Computed values

Calculations on the reaction Ru(tmm)(CO)3* → Ru(CH2C(CH)CH2)(CO)3* + H* on Ru(10-15) precovered with 8.9 O per nm² (1.69 nm² cell, tmm: trimethylenemethane) with harmonic transition-state theory on r2SCAN+rVV10//rev-vdW-DF2 (remark: the same calculation in rev-vdW-DF2 missed its lab check on clean surfaces' barriers; the layer rearranges into a higher form than its reference, and a lower one may exist; an adsorbed state may be short-lived; the layer has a lower arrangement that the search missed; the search may have missed a lower arrangement of the layer; the barrier may be too low, as DFT didn't follow the whole path; may be too fast, as any rise to the separated fragments isn't counted) yield a log₁₀ of the forward rate constant kf (s⁻¹) at 200 °C of 0.2, a log₁₀ of the forward rate constant kf (s⁻¹) at 300 °C of 2.5 and a log₁₀ of the forward rate constant kf (s⁻¹) at 400 °C of 4.1.

Calculations on AbC CaB-stacked ZrSSe on ZrS2, with ZrSSe ordered Se-Zr-S from the bottom (sites lettered from the bottom, anions in capitals, strained to a common lattice) with HSE06-D3(BJ) on r2SCAN+rVV10 geometries (remark: not checked against measurements) yield a potential step ΔV (upper minus lower vacuum) of 50.7 mV.

With ωB97M-V//r2SCAN+rVV10, we obtain for the reaction O-H* + Cu(hfac)2 → O-Cu(hfac)* + Hhfac (first ligand exchange) on silanol-terminated SiO2(101) in the α-cristobalite structure, αOH = 4.9 OH/nm² (single silanols only) (1.63 nm² cell) (remark: r2SCAN+rVV10 missed its lab check on barriers; the saddle may be that of another motion) an overall reaction barrier, maximum energy rise from any state to a subsequent state, including product desorption of 1.70 eV.

Calculations on the band of the bend of OH bonded to three La (the higher in wavenumber of 2 such; 6 modes per cell) at the reacting site after the step O-H* + MoO2Cl2 → O-MoO2Cl* + HCl on hydroxylated hexagonal La2O3(0001), with 10.0 OH per nm² (1.2 nm² cell) with GGA-PBEsol (remark: not checked against measurements; one of several forms of this termination; the product may have lower forms) yield an integrated IR absorption intensity per cell, polarised along the surface normal of 15 km/mol.

With r²SCAN, we obtain for CaO (Fm-3m) (in shear on (001) along [110], other stresses relaxed) a length of the most stretched Ca–O bond at 17.5% shear strain of 2.453 Å, a length of the most stretched Ca–O bond at 21% shear strain of 2.477 Å, a length of the most stretched Ca–O bond at 24.5% shear strain of 2.505 Å, a length of the most stretched Ca–O bond at 28% shear strain of 2.537 Å and a length of the most stretched Ca–O bond at 31.5% shear strain of 2.570 Å.

Calculations on Hf on Al's site next to Ti on Al's site in wurtzite AlN (P63mc) (charge -1, spin 3/2, about C1 symmetry, nucleus: N with 2 Al at 1.80 to 1.82 Å, 1 Hf at 2.02 Å and 1 Ti at 2.07 Å, 2.07 Å from the atom with the most spin) with DD-PBE0 on HSE06 geometries (remark: the ground state is unsure) yield a ¹⁴N Fermi contact hyperfine constant of -1.32 MHz, a ¹⁴N anisotropic hyperfine constant b (A∥ = a + 2b) of -0.78 MHz, a ¹⁴N NQCC of -0.70 MHz and a Voronoi spin population of the atom of 0.102 electrons.

Calculations on an ordered monolayer of the alcohol C8H18O (R-OH → RO* + H*, R = octyl, H* on a surface anion) on clean (10-10) facet of GaN (4.06 molecules per nm², 2 per cell) with rev-vdW-DF2 (remark: this kind of calculation missed its lab check; such changes were mostly too negative) yield a vacuum level shift ΔE_vac on coating, excluding band bending of -0.33 eV.

With r2SCAN with a full core hole, we obtain for an O atom (neighbours Ga at 1.82 Å (which has 4 O), Ga at 1.85 Å (4 O), In at 2.15 Å (5 O); 3.75 Å from the defect) at an O vacancy (charge +2; the missing O was bonded to 1 In, 1 Ga and 2 Zn; nearest metals Zn at 1.9 Å, Ga at 2.2 Å, In at 2.6 Å, Zn at 2.7 Å and Zn at 3.0 Å) in amorphous InGaZnO4 of low density (4.75 g/cm³) (1 eV broadening, energy scale calibrated to ZnO's measured peak) (remark: such values missed their lab check; a learned potential made the glass; includes a lasting rearrangement of the glass) an O K-edge onset energy (σ = 0.25 Mb) of 532.21 eV, a center of mass of the O K-edge XAS spectrum between 528 and 548 eV of 539.01 eV, a location of the 1st of 5 maxima in the O K-edge absorption cross-section of 535.3 eV, an energy of the 2nd of 5 peaks in the O K-edge XANES of 537.0 eV, a position of the 3rd of 5 oxygen K-edge X-ray absorption peaks of 543.0 eV and a position of the 4th of 5 absorption peaks at the O K edge of 545.3 eV.